compound	symmetry	case	functional	remark	E$_{f}$ [eV atom⁻¹]	expt.
cubic BaTiO$_{3}$	Pm-3m, cubic	initialized in Pm-3m symmetry	DFT-PBEsol	-	-3.2	BaTiO3 (P4mm): formation enthalpy = -1659.8 kJ/mol, or -3.4405 eV/atom (298 K)
ordered InAs$_{0.5}$Sb$_{0.5}$	Pmm2, orthorhombic	-	SevenNet-0+D3(BJ) (machine-learned potential)	-	-0.1	-
ScTe2Bi3Se	R3m	-	r²SCAN+D3(BJ)	doubtful: it includes the strain energy of another functional's geometry	-0.3	-
TaMo$_{3}$Te$_{8}$	P-6m2, hexagonal	-	rev-vdW-DF2	-	-0.3	-
HfMoN2	P-3m1	P-3m1 order with 8% unlike pairs	WC	doubtful: it includes the strain energy of another functional's geometry	-1.2	-
NbSiC$_{2}$	P3m1, trigonal	P3m1 chemical order, 25% hetero-pairs	DFT-PBEsol	-	0.0	-
WMoN2	P63/mmc	-	DFT-PBE	-	-0.4	-
Hf$_{3}$Zr$_{2}$C$_{4}$N	Cm, monoclinic	-	DFT-PBE	doubtful: it includes the strain energy of another functional's geometry	-1.2	-
CaMgAsCl	Pmm2, orthorhombic	-	DFT (LDA)	-	-1.5	-
CdP2SnS6	R-3	R-3 order with 100% unlike pairs	PET-OMat-S (machine-learned potential)	doubtful: it includes the strain energy of another functional's geometry	-0.4	-
ordered In$_{0.5}$Ga$_{0.5}$S	R3m, rhombohedral	-	r²SCAN+D4	doubtful: it includes the strain energy of another functional's geometry	-0.7	-
KClF$_{4}$	I4/mcm, tetragonal	-	DFT-r2SCAN	-	-1.6	-
YIn4N5	R-3m	-	PET-MAD-S 1.6 (machine-learned potential)	-	-0.4	-
CsRbGa6	Cm	-	SevenNet-l3i5 (machine-learned potential)	-	-0.2	-
LuGaN$_{2}$	P4/mmm, tetragonal	-	PET-MAD-S 1.6 (machine-learned potential)	-	-1.0	-
PbGeSSe	Pmc2$_{1}$, orthorhombic	-	DFT-PBEsol	-	-0.4	-